compound & symmetry & case & method & remark & distance from the Ca atom to its nearest neighbour, N (charge +2) [Å] & displacement of the Ca atom from the lattice site (charge +2) [Å] & distance from the Ca atom to its nearest neighbour, N (charge -1) [Å] & displacement of the Ca atom from the lattice site (charge -1) [Å] & distance from the Ca atom to its nearest neighbour, N (charge -2) [Å] & displacement of the Ca atom from the lattice site (charge -2) [Å] \\
\hline
Si2CN4 & Aea2 & Ca_C center & DD-RSH-CAM & this charge state isn't settled & 2.49 & 2.14 & 2.22 & 1.89 & 2.06 & 1.76 \\